Simulation summary

Compound  Functional  Remark  Si-H distance in the transition state (breaking bond) [Å]  Magnitude of the transition state's imaginary frequency (rigid slab) [cm-1]  Net Bader charge on the adsorbate in the transition state [e]  Zero-point correction to the forward barrier [eV]
splitting of adsorbed SiH₃I into adsorbed SiH₂I and one hydrogen adatom on the silicon-terminated (210) face of TiSi (axis lengths b < c < a)  rev-vdW-DF2  it probably has a faster way to split  1.96  567  -0.87  -0.07